Computed values

Crystal  Space group  Case  Theory  Remark  Result
Al₅GaIn₂N₈  P3m1  +1.6% biaxial strain in the (0001) plane, other dimensions held  DFT-PBE  -  hole mass (harmonic mean over directions) 0.784 m_e; energy relative to the unstrained cell 7.279 meV/atom; mean in-plane stress, positive in tension 6.007 GPa
AlFeLa₂O₆  R3̄  -  DFT-PBEsol  -  formation energy -2.94 eV per atom
C₃Ge₄Si₅  P3m1  at 4 GPa  DFT-PBE  doubtful  density of states within about 0.4 eV of the Fermi level 0.144 states/eV per atom
Sc2InGaSe6  R3  -2% biaxial strain in the (0001) plane  DFT-PBEsol  doubtful: the gap is so narrow that the bands may be inverted  mean electron effective mass 0.47 electron masses